Computed values

When the (101) surface of Co2B [I4/mcm] (8.1 Å film) is calculated with DFT (PBE), the work function is 4.7 eV.
We ran HSE06 hybrid DFT on a nanosheet of CdZnP$_2$S$_6$ [C2, no. 5] (1-layer slab) and found that its calculated band gap is 3.4 eV.
When a sheet of In3Ga3Se2STe3 is calculated with DFT (PBEsol) (remark: doubtful: the cell and its end members may not have kept one structure), the energy of mixing from InGaSeTe and InGaSTe as such sheets is -1.801 meV/atom.
We ran DFT (PBEsol) on the (010) surface of SrPb [Cmcm] (6.1 Å film) and found that its mean distance to the nearest neighbour is 3.291 Å, its distance between the film's outermost nuclei is 3.096 Å and its shortest distance between two atoms is 3.132 Å.
When CdAgPO$_4$ [Cmcm, no. 63] is calculated with r2SCAN meta-GGA (remark: doubtful: it includes the strain energy of another functional's geometry), the energy of formation is -1.8 eV/atom.
When a neutral Se vacancy in Zn2SSe [R3m] (28-atom cell, from the pure elements) is calculated with AM05 (remark: doubtful: it includes the strain energy of another functional's geometry), the defect formation energy is 3.0 eV.
When a nanosheet of BiSbTe$_3$ [P2/m, no. 10] (2-layer stack) is calculated with PBE+D3, the cleavage energy is 0.3 J/m2.
We ran HSE06 hybrid DFT on a nanosheet of ordered GaSe$_{0.5}$S$_{0.5}$ and found that its calculated band gap is 2.7 eV.